Simulation summary

DFT-PBEsol run on Pb3Tl3Sr2 (P-6m2) finished: volume per atom = 29.8 Å³ per atom
r2SCAN+rVV10 run on HfPb9 (P4/mmm) finished: volume per atom = 29.1 Å³ per atom